Compound & Case & Theory & Remark & Result \\
\hline
an intermediate of the gas-phase ligand exchange NbI5 + Al(CH3)3 → Nb(CH3)I4 + Al(CH3)2I & singlet, with both the old and the new bonds & PW6B95-D3(BJ)//ωB97X-D3(BJ) & not checked against measurements & 298 K enthalpy referenced to the isolated reactants -67.8 kJ/mol \\
gaseous LiMe & name: methyllithium & ωB97M-V//ωB97X-D3(BJ) & more diffuse functions might bind the anion more & energy change on structural relaxation of the anion after vertical electron attachment -0.01 eV \\